DFT results

rocksalt MgO, Ga_Mg–Na_Mg pair, most favourable atomic arrangement for each defect charge
functional: r2SCAN
remark: the pair may not be bound; not checked against measurements
defect relaxation volume in charge state -2 at E_F = E_VBM: 21.0 Å^3
relaxation volume at charge -2, Fermi level at the bottom of the conduction band: 1.4 Å^3
dE_f/dε_∥ ((001) biaxial strain, tension positive, charge state -2, E_F = E_VBM): -303 meV/%
rate of change of the formation energy with uniaxial-stress tensile strain along [110], q = -2, Fermi energy at the valence band edge, lowest value over orientations: -162 meV/%
formation energy change per unit tensile strain under [110] uniaxial stress, highest value over orientations, q = -2, E_F at the valence band maximum: -126 meV/%